Calculated properties

compound  space group  system  theory  result
Ge2ON2  Imm2  at 300 K  DFT (r2SCAN)  κ<sub>L</sub>,a 85 W m⁻¹ K⁻¹; lattice thermal conductivity κ<sub>l</sub> in the b direction 49 W m⁻¹ K⁻¹; c-axis lattice thermal conductivity 45 W m⁻¹ K⁻¹
tetragonal HfSnO<sub>4</sub>  I4<sub>1</sub>md  temp. 300 K  DFT (r2SCAN)  lattice thermal conductivity 20 W m⁻¹ K⁻¹; isotopically pure lattice thermal conductivity 21 W m⁻¹ K⁻¹; lattice thermal conductivity at a grain size of 100 nm 11 W m⁻¹ K⁻¹; lattice thermal diffusivity 8.0 mm²/s; volumetric specific heat at constant volume 2.55 MJ/(m³ K); heat-capacity-weighted anharmonic linewidth-to-frequency ratio in percent 1.2
LiNdTi2O6  Pmc21  at 600 K  DFT (r2SCAN)  lattice thermal conductivity 2.6 W m⁻¹ K⁻¹; isotopically pure lattice thermal conductivity 2.6 W m⁻¹ K⁻¹; lattice thermal conductivity at a grain size of 100 nm 2.2 W m⁻¹ K⁻¹; lattice thermal diffusivity 0.77 mm²/s; volumetric specific heat at constant volume 3.41 MJ/(m³ K); heat-capacity-weighted anharmonic linewidth-to-frequency ratio in percent 6.7
orthorhombic indium vanadate (InVO<sub>4</sub>)  Pnc2  temp. 300 K  DFT (r2SCAN)  lattice thermal conductivity 5.6 W m⁻¹ K⁻¹; isotopically pure lattice thermal conductivity 5.6 W m⁻¹ K⁻¹; lattice thermal conductivity at a grain size of 100 nm 4.0 W m⁻¹ K⁻¹; lattice thermal diffusivity 2.1 mm²/s; volumetric specific heat at constant volume 2.69 MJ/(m³ K); heat-capacity-weighted anharmonic linewidth-to-frequency ratio in percent 2.0
monoclinic Ba<sub>2</sub>GeTe<sub>2</sub>S<sub>2</sub>  P2<sub>1</sub>/m  temp. 600 K  r2SCAN+rVV10  lattice thermal conductivity 0.64 W m⁻¹ K⁻¹; isotopically pure lattice thermal conductivity 0.65 W m⁻¹ K⁻¹; lattice thermal conductivity at a grain size of 100 nm 0.55 W m⁻¹ K⁻¹; lattice thermal diffusivity 0.50 mm²/s; volumetric specific heat at constant volume 1.28 MJ/(m³ K); heat-capacity-weighted anharmonic linewidth-to-frequency ratio in percent 5.5
orthorhombic Cs<sub>2</sub>Pd<sub>3</sub>S<sub>4</sub>  Fmmm  temp. 300 K  r2SCAN+rVV10  κ<sub>L</sub>,a 4.4 W m⁻¹ K⁻¹; lattice thermal conductivity κ<sub>l</sub> in the b direction 4.2 W m⁻¹ K⁻¹; c-axis lattice thermal conductivity 0.68 W m⁻¹ K⁻¹
BaPdRhO6  P312  at 600 K  DFT (r2SCAN)  lattice thermal conductivity 2.7 W m⁻¹ K⁻¹; isotopically pure lattice thermal conductivity 2.8 W m⁻¹ K⁻¹; lattice thermal conductivity at a grain size of 100 nm 2.5 W m⁻¹ K⁻¹; lattice thermal diffusivity 1.1 mm²/s; volumetric specific heat at constant volume 2.56 MJ/(m³ K); heat-capacity-weighted anharmonic linewidth-to-frequency ratio in percent 2.7
rhombohedral BaV(SO<sub>4</sub>)<sub>2</sub>  R-3  temp. 600 K  r2SCAN+U  κ<sub>L</sub>,a 1.8 W m⁻¹ K⁻¹; lattice thermal conductivity κ<sub>l</sub> in the b direction 1.8 W m⁻¹ K⁻¹; c-axis lattice thermal conductivity 1.3 W m⁻¹ K⁻¹
NaBa4Ru3O12  P63mc  at 600 K  DFT (r2SCAN)  lattice thermal conductivity 1.2 W m⁻¹ K⁻¹; isotopically pure lattice thermal conductivity 1.2 W m⁻¹ K⁻¹; lattice thermal conductivity at a grain size of 100 nm 1.1 W m⁻¹ K⁻¹; lattice thermal diffusivity 0.42 mm²/s; volumetric specific heat at constant volume 2.78 MJ/(m³ K); heat-capacity-weighted anharmonic linewidth-to-frequency ratio in percent 5.5
monoclinic Mg<sub>2</sub>TaN<sub>3</sub>  C2/c  temp. 600 K  DFT (r2SCAN)  lattice thermal conductivity 9.5 W m⁻¹ K⁻¹; isotopically pure lattice thermal conductivity 9.5 W m⁻¹ K⁻¹; lattice thermal conductivity at a grain size of 100 nm 5.5 W m⁻¹ K⁻¹; lattice thermal diffusivity 3.1 mm²/s; volumetric specific heat at constant volume 3.08 MJ/(m³ K); heat-capacity-weighted anharmonic linewidth-to-frequency ratio in percent 2.8
rhombohedral Cu<sub>3</sub>VTe<sub>3</sub>Se  R3m  temp. 300 K  DFT (r2SCAN)  lattice thermal conductivity 6.0 W m⁻¹ K⁻¹; isotopically pure lattice thermal conductivity 6.2 W m⁻¹ K⁻¹; lattice thermal conductivity at a grain size of 100 nm 3.1 W m⁻¹ K⁻¹; lattice thermal diffusivity 3.8 mm²/s; volumetric specific heat at constant volume 1.58 MJ/(m³ K); heat-capacity-weighted anharmonic linewidth-to-frequency ratio in percent 1.0
orthorhombic Mg<sub>5</sub>Se<sub>4</sub>S  Immm  temp. 300 K  DFT (r2SCAN)  κ<sub>L</sub>,a 6.4 W m⁻¹ K⁻¹; lattice thermal conductivity κ<sub>l</sub> in the b direction 5.6 W m⁻¹ K⁻¹; c-axis lattice thermal conductivity 5.1 W m⁻¹ K⁻¹
triclinic MnGa<sub>2</sub>SeS<sub>3</sub>  P1  temp. 600 K  DFT (r2SCAN)  κ<sub>L</sub>,a 3.6 W m⁻¹ K⁻¹; lattice thermal conductivity κ<sub>l</sub> in the b direction 3.7 W m⁻¹ K⁻¹; c-axis lattice thermal conductivity 4.8 W m⁻¹ K⁻¹
InSbSe  Pm  at 300 K  r2SCAN+rVV10  lattice thermal conductivity 3.3 W m⁻¹ K⁻¹; isotopically pure lattice thermal conductivity 3.3 W m⁻¹ K⁻¹; lattice thermal conductivity at a grain size of 100 nm 2.1 W m⁻¹ K⁻¹; lattice thermal diffusivity 2.7 mm²/s; volumetric specific heat at constant volume 1.20 MJ/(m³ K); heat-capacity-weighted anharmonic linewidth-to-frequency ratio in percent 0.94
SrLaMnTaO6  Pc  at 300 K  r2SCAN+U  lattice thermal conductivity 3.0 W m⁻¹ K⁻¹; isotopically pure lattice thermal conductivity 3.0 W m⁻¹ K⁻¹; lattice thermal conductivity at a grain size of 100 nm 2.1 W m⁻¹ K⁻¹; lattice thermal diffusivity 1.2 mm²/s; volumetric specific heat at constant volume 2.56 MJ/(m³ K); heat-capacity-weighted anharmonic linewidth-to-frequency ratio in percent 3.2
monoclinic YIn<sub>2</sub>AlS<sub>6</sub>  C2/c  temp. 300 K  r2SCAN+rVV10  lattice thermal conductivity 1.6 W m⁻¹ K⁻¹; isotopically pure lattice thermal conductivity 1.6 W m⁻¹ K⁻¹; lattice thermal conductivity at a grain size of 100 nm 1.1 W m⁻¹ K⁻¹; lattice thermal diffusivity 1.0 mm²/s; volumetric specific heat at constant volume 1.53 MJ/(m³ K); heat-capacity-weighted anharmonic linewidth-to-frequency ratio in percent 2.6